DFT results

oxygen interstitial in a-InGaZnO₄, site relaxing to an O–O peroxide dimer in the 0 charge state, with two Zn neighbors at 1.95 and 2.06 Å on one end, Ga at 1.90 Å and In at 2.32 Å on the other by HISS (remark: a learned potential made the glass; not checked against measurements, and a related check on crystals missed; one site in one model) -> transition level (0/2-) below E_c 1.11 eV, transition level (0/2-) above E_v 2.29 eV
gaseous AuMe(CNMe), name: methyl(methyl isocyanide)gold by B2GP-PLYP-D3(BJ)//ωB97X-D3(BJ) (remark: not checked against measurements) -> vertical IE 8.57 eV, adiabatic ionization energy 8.35 eV, adiabatic electron affinity EA_ad -0.01 eV, vertical detachment energy (VDE) of the anion 0.99 eV
BN (F-43m), Si on B's site, charge +1 by HSE06 hybrid DFT -> shortest Si–N distance around Si (×4) 1.68 Å, k_stretch(Si–N) for the 4 nearest N atoms 25.4 eV/Å²
CsCl-type RhAl(110) carrying a lone Rh adsorbate in every surface cell, surface unit cell of area 100 Å² by PBEsol + Boltzmann transport (remark: the same calculation in r2SCAN missed its lab check on pure metals; a wider cell would probably scatter more) -> diffuse scattering fraction 1 - p (0 for specular scattering) 0.178, ⟨Δρ·d⟩ per surface, average over current directions, thick film 4.94 μΩ cm nm, dρ/d(1/t) per surface in the thick-film limit, J ∥ [001] 4.20 μΩ cm nm, dρ/d(1/t) per surface in the thick-film limit, J ∥ [11̄0] 5.63 μΩ cm nm, diffuse scattering cross section per defect 7.6 Å², ρt (defective) − ρt (clean), scaled to an areal defect density of 1 nm⁻² 2.11 μΩ cm nm
gallium phosphide, point defect Sb_P, neutral charge state by PBEsol (partly with r²SCAN force constants) + T-matrix (remark: not checked against measurements) -> resonance frequency for phonon scattering 2.0 THz
CBr₂⁺ + O + 2e⁻ channel in electron ionization of gaseous COBr₂ by CCSD(T)//ωB97X-D3(BJ) (remark: not checked against measurements) -> reaction threshold energy from thermochemistry at 0 K 16.01 eV
the reaction AlH(CH3)2Cl* → Al(CH3)2Cl* + H* on Al-terminated θ-CuAl2(001) by rev-vdW-DF2 (remark: this method puts whole depositions too far uphill; an adsorbate has partly split) -> reaction energy with each species adsorbed separately 0.19 eV
amorphous SiO₂ with 4.1 OH/nm², band of the antisymmetric deformation of SiH3 bonded to O (2 modes per cell) at the reacting site after the step O-H* + SiH3(NiPr2) → O-SiH3* + HNiPr2, cell covering 1.5 square nanometres by DFT (PBEsol) (remark: not checked against measurements; one small patch, and a learned potential made the glass; the product may have lower forms) -> I_IR per cell (E ⊥ surface) 55 km/mol
the reaction TiH(NH)F* → Ti(NH)F* + H* on N/Ti-terminated TiN(100) by optB88-vdW//rev-vdW-DF2 (remark: the same calculation in rev-vdW-DF2 missed its lab check) -> forward activation barrier from the adsorbed reactant 1.43 eV
O⁺ fragment ion production via e⁻ + OCH₃ → CH₃ + O⁺ + 2e⁻ in the gas phase, parent molecule: methoxy radical by PBE0-D3(BJ)//ωB97X-D3(BJ) (remark: not checked against measurements) -> reaction threshold energy from thermochemistry at 0 K 17.75 eV
a rearranged form of amorphous Si3N4 with F and NH, after replacing 0.9 N per nm² by 3 F each, 1.16 nm² cell by r²SCAN+rVV10 (remark: one patch of a glass that a learned potential made) -> valence band edge of the top half of the slab, referenced to the vacuum level -6.78 eV, conduction band minimum of the slab's upper half relative to vacuum -2.41 eV
glassy ZrO₂, one Ne atom, deepest energy well in a single cell, centered 2.28 Å from the closest atom of the undisturbed matrix, with a closest contact of 2.48 Å between Ne and O by PBE0-D3(BJ) on r²SCAN+rVV10 geometries (remark: not checked against measurements; a learned potential made the glass) -> ΔE_sol (free gas → dissolved state, negative if exothermic) 0.45 eV
gaseous GeH2Ph⁺, singlet, cation of: dihydrido(phenyl)germanium by ωB97X-D3(BJ) -> Hirshfeld partial charge on germanium 0.68 e, Hirshfeld atomic charge of each terminal H bound to the Ge centre 0.02 e, Hirshfeld charge on the phenyl ligand 0.29 e
hydroxylated rutile SnO2(110), with 4.7 terminal OH and 4.7 bridging OH per nm², after replacing 7.0 OH per nm² by Cl, removal of one surface atom as SnCl4(g), simulation cell with a 1.29 nm² cross-section parallel to the surface by rev-vdW-DF2//r²SCAN+rVV10 (remark: not checked against measurements; an upper bound; sensitive to the slab's thickness) -> energy of removal at the most favourable site found, using surface ligands where any are needed 4.89 eV
aluminum nitride, point defect Zr_Al, M_tot = 0 μ_B at q = +1, M_tot = 1 μ_B at q = 0 by HISS + one-dimensional multiphonon theory with HSE06 coupling (remark: from an extrapolated curve; other routes probably dominate; such values missed their lab check badly, and real capture can be far faster) -> electron trapping cross-section at 300 K, direct multiphonon mechanism, trap charge +1 before capture 2.7e-17 cm²
the gas-phase protolysis Co(CH2CHCH2)(CO)3 + N2H4 → Co(NH2NH)(CO)3 + CH3CHCH2 by ωB97X-D3(BJ) -> d(Co-C) for the reacting bond of reactant 1 1.99 Å, MBO of the reacting Co–C bond in reactant 1 1.93, Hirshfeld charge q_Co in reactant 1 -0.02 e, internuclear distance of the reacting H–N bond in the second reactant 1.02 Å, Mayer bond order of the reacting H-N bond in the second reactant 0.99
Pd on Al(100) in pseudomorphic registry, 3-monolayer film by r²SCAN+rVV10 -> Φ 5.16 eV, d_min between first-ML atoms and substrate Al 2.54 Å, absolute Hirshfeld spin moment per atom of the top layer 0.17 Bohr magnetons, top-layer d-band centroid relative to the Fermi energy -1.59 eV
[Sn(OH)₄(H₂O)₂](aq) + NO₃⁻(aq) + H⁺(aq) ⇌ [Sn(NO₃)(OH)₃(H₂O)₂](aq) + H₂O, ligand, in any protonation state: nitrate by ωB97M-V/SMD//B3LYP-D4 with 12 explicit outer waters plus a DLPNO-CCSD(T) correction found without them (remark: not checked against measurements, and ωB97M-V/SMD's mean absolute error on binding constants is 1.8 log units) -> decadic logarithm of K_eq at 25 °C 2.4
Si₂H₆/Si(100)-(2×1)-H (one H bonded to each dimer atom), non-dissociative adsorption, θ = 0.85 nm⁻² by RPBE-D3//r²SCAN+rVV10 (remark: not checked against measurements) -> adsorption energy (negative if bound) -0.28 eV
solution-phase reaction H₃PO₄ + GeH₂(OH)(GeH₃) → H₂O + P(O)(OH)₂(OGeH₂GeH₃) (solvent: water), un-ionized molecules at 1 M in pure water, without explicit solvation by ωB97M-V/SMD//B3LYP-D4 (remark: checked against only a few measurements) -> ΔG of reaction (25 °C) -15.7 kJ/mol, electronic energy of reaction -34.5 kJ/mol
Me-amd* + SiI₃* formation from SiI₃N(C(CH₃)(NCH₃))(CH₃)* on (111)-oriented, Si-terminated CoSi₂, Me-amd: N,N'-dimethylacetamidinate by optB88-vdW//rev-vdW-DF2 (remark: the same calculation in rev-vdW-DF2 missed its lab check; a lower, chelated state may have been missed; only an estimate, as no saddle converged) -> forward activation barrier from the adsorbed reactant 0.55 eV
O vacancy with added S near the amorphous HfO₂/amorphous In₂O₃ interface, within non-crystalline In₂O₃, 0.6 Å from interface no. 1 by HSE06 hybrid DFT (remark: one site in one model; one charge is only metastable; the glass itself may hold the carrier; the passivant doesn't stay bonded at the defect; includes a wider rearrangement of the stack; this method missed its lab check) -> ε(+4/+3) − E_VBM, a-In₂O₃ 2.85 eV
wurtzite Al₀.₇₅Sc₀.₂₅N alloyed with Gd at 2.08% of the cation sites, zero stress, one Al₃₅Sc₁₂GdN₄₈ special quasirandom structure (SQS), single-domain by DFT-LDA (remark: the same calculation in r2SCAN+rVV10 missed its lab check) -> piezoelectric charge constant d33 19.1 pm/V, piezoelectric charge constant d31 -7.1 pm/V, piezoelectric charge constant d15 -3.3 pm/V, thin-film piezoelectric coefficient d33,f along c, substrate-clamped 10.67 pm/V
superlattice of alternating rutile TiO₂ and HfO₂ layers in the (110) orientation, 3/1 cation-plane stacking, zero stress, Pm symmetry, ideal rutile axes a ≤ b by DFT (PBEsol) (remark: not checked against measurements; the rutile cell can't hold a distortion that may lower it) -> cell parameter a 4.681 Å, b 4.681 Å, lattice parameter c 3.027 Å, V_cell/Z 33.16 Å3, max(abs(α − 90°), abs(β − 90°), abs(γ − 90°)) 1.5 °